Calculated properties

| compound | space group | system | functional | E$_m$(V_C) along the lowest-barrier path (MLIP) [eV] |
|---|---|---|---|---|
| W$_5$Re$_2$C$_7$ | Amm2 | ion: C, by: vacancy, directions: 1 | a learned potential (on structures that it relaxed and DFT didn't) | 3.12 |